Simulation summary

At the r2SCAN with semicore states level, an In atom (bonded to 6 O at 2.10 to 2.39 Å) in a-InGaO (In:Ga = 3:1) (defect-free, quenched sample 7) (remark: such values missed their lab check, which had only other elements; a learned potential made the glass) shows a ¹¹⁵In quadrupolar coupling constant C_Q of -166 MHz.
At the r2SCAN with semicore states level, an In atom (bonded to 7 O at 2.10 to 2.55 Å) in amorphous In-Zn oxide (In:Zn = 5:1) (defect-free, quenched sample 3) (remark: such values missed their lab check, which had only other elements; a learned potential made the glass) shows a ¹¹⁵In quadrupolar coupling constant C_Q of 177 MHz.
At the LAK on r2SCAN geometries level, an In atom (bonded to 6 O; 2.61 Å from the defect) at interstitial H (charge -1; as a hydroxyl; nearest metals Zn at 2.4 Å, In at 2.6 Å, In at 2.7 Å, Zn at 2.8 Å and In at 2.9 Å) in a-InZnO (In:Zn = 2:1) (remark: such values missed their lab check, which had only other elements; a learned potential made the glass; it may ionize in a larger cell; metals trap two of the electrons, and in HSE06 such forms are almost never as stable as charge +1; includes a lasting rearrangement of the glass) shows a ¹¹⁵In quadrupolar coupling constant C_Q of -154 MHz.
At the HSE06 on r2SCAN geometries level, an In atom (bonded to 5 O; to 6 O without the defect; 1.85 Å from the defect) at an O vacancy (charge 0; the missing O was bonded to 4 In; nearest metals In at 1.8 Å, In at 1.9 Å, In at 1.9 Å, In at 3.6 Å and In at 3.7 Å) in amorphous In-Ga-Zn-O (In:Ga:Zn = 5:1:3) (remark: such values missed their lab check, which had only other elements; a learned potential made the glass) shows a ¹¹⁵In quadrupolar coupling constant C_Q of -249 MHz.
At the r²SCAN level, an In atom (bonded to 6 O; 3.67 Å from the defect) at interstitial H (charge -1; as H on metal; nearest metals Zn at 1.7 Å, In at 1.9 Å, Zn at 2.9 Å, Zn at 3.4 Å and Ga at 3.5 Å) in amorphous In-Ga-Zn oxide (In:Ga:Zn = 2:1:3) (remark: such values missed their lab check, which had only other elements; a learned potential made the glass; usually not the lowest form at this charge; includes a lasting rearrangement of the glass) shows a ¹¹⁵In quadrupolar coupling constant C_Q of -115 MHz and a η (EFG) of 0.39.
According to r2SCAN with semicore states, an In atom (bonded to 5 O at 2.13 to 2.16 Å) in amorphous In-Ga-Zn-O (In:Ga:Zn = 3:1:1) (defect-free, quenched sample 6) (remark: such values missed their lab check, which had only other elements; a learned potential made the glass) has a ¹¹⁵In quadrupolar coupling constant C_Q of 239 MHz.
According to r²SCAN, an In atom (with a share of the trapped electrons; neighbours O at 2.09, 2.14, 2.22 and 2.40 Å; nearest metal In at 2.76 Å; 2.55 Å from the defect) at interstitial H (charge -1; as a hydroxyl; nearest metals Ga at 2.5 Å, In at 2.5 Å, In at 2.9 Å, In at 2.9 Å and Ga at 2.9 Å) in a-InGaO (In:Ga = 2:1) (remark: such values missed their lab check, which had only other elements; a learned potential made the glass; metals trap two of the electrons, and in HSE06 such forms are almost never as stable as charge +1; includes a lasting rearrangement of the glass) has a ¹¹⁵In quadrupolar coupling constant C_Q of 345 MHz and a η (EFG) of 0.60.
At the HSE06 on r2SCAN geometries level, an In atom (bonded to 5 O and 1 H; to 6 O without the defect; 2.26 Å from the defect) at an O vacancy holding one H (charge +1; as H on metal; the missing O was bonded to 3 In and 1 Ga; nearest metals Ga at 1.9 Å, In at 2.3 Å, In at 2.6 Å, In at 2.7 Å and Ga at 3.6 Å) in a-InGaO (In:Ga = 1:1) (remark: such values missed their lab check, which had only other elements; a learned potential made the glass) shows a ¹¹⁵In quadrupolar coupling constant C_Q of 201 MHz.
At the r²SCAN level, an In atom (bonded to 5 O; to 6 O without the defect; 2.42 Å from the defect) at an O vacancy (charge +2; the missing O was bonded to 3 In; nearest metals In at 2.2 Å, In at 2.4 Å, In at 2.6 Å, In at 3.0 Å and In at 3.4 Å) in In₂O₃ (amorphous) (remark: such values missed their lab check, which had only other elements; a learned potential made the glass) shows a ¹¹⁵In quadrupolar coupling constant C_Q of 230 MHz and a η (EFG) of 0.75.
According to r²SCAN, an In atom (bonded to 6 O; 3.20 Å from the defect) at an O vacancy holding two H (charge +2; as one H on metal and a hydroxyl; the missing O was bonded to 2 In and 2 Ga; nearest metals Ga at 1.7 Å, In at 2.3 Å, In at 2.4 Å, Ga at 2.6 Å and In at 3.5 Å) in amorphous In-Ga-Zn-O (In:Ga:Zn = 3:2:1) (remark: such values missed their lab check, which had only other elements; a learned potential made the glass) has a ¹¹⁵In quadrupolar coupling constant C_Q of 220 MHz and a η (EFG) of 0.85.
At the HSE06 on r2SCAN geometries level, an In atom (bonded to 5 O and 1 H; to 6 O without the defect; 2.12 Å from the defect) at an O vacancy with one H 3.1 Å away (charge -1; as H on metal; the missing O was bonded to 4 In; the metals nearest to the vacant site are In at 1.7 Å, In at 1.9 Å, In at 2.2 Å, In at 3.1 Å and In at 3.7 Å) in amorphous In-Ga-Zn-O (In:Ga:Zn = 10:1:1) (remark: such values missed their lab check, which had only other elements; a learned potential made the glass; it may ionize in a larger cell; metals trap two of the electrons, and in HSE06 such forms are almost never as stable as charge +1) shows a ¹¹⁵In quadrupolar coupling constant C_Q of -164 MHz.
According to HSE06 on r2SCAN geometries, an In atom (bonded to 6 O; 3.30 Å from the defect) at an O vacancy holding two H (charge +2; as one H on metal and a hydroxyl; the missing O was bonded to 2 In and 2 Zn; nearest metals Zn at 1.9 Å, In at 2.4 Å, Zn at 2.7 Å, In at 2.7 Å and Zn at 3.1 Å) in a-InZnO (In:Zn = 1:2) (remark: such values missed their lab check, which had only other elements; a learned potential made the glass) has a ¹¹⁵In quadrupolar coupling constant C_Q of 183 MHz.